Simulation summary

The (100) surface of Y2Ni2Cu3 [C2/m] (8.8 Å film) was studied in HSE06, where its work function equals 2.97 eV.
Within LDA, the monoclinic Y6CSe5(010) surface [C2/m] (11.9 Å thick) is found to have a work function of 2.99 eV.
Within rVV10, a 2D form of monoclinic NbMoS2Se2 [C2/m] (layer number N = 1) (remark: doubtful) is found to have a work function of 5.76 eV.
Within r2SCAN, the tetragonal ScHfRuCo(110) surface [P4mm] (4.5 Å thick) (remark: doubtful) is found to have a work function of 3.74 eV.
the tetragonal Zr2ZnIn(100) surface [I4/mmm] (10.8 Å thick) was studied in LDA, where its work function equals 4.10 eV.
The (100) surface of Sc3CAs [Cmcm] (7.1 Å film) was studied in r²SCAN+SOC, where its work function equals 3.16 eV.
Within HSE06, a nitrogen-on-selenium substitution (NSe) (site 1 of 5) in a sheet of Hf3TiS3Se5 (substitution level 1/15) (remark: doubtful) is found to have a work function of 6.43 eV.
A thin (110)-oriented layer of Mg2Sc3Ni2 (ca. 11 Å thick, in the ordered crystal's own setting, outermost Mg sites occupied by Cd) was studied in HSE06 (remark: doubtful), where its work function equals 3.76 eV.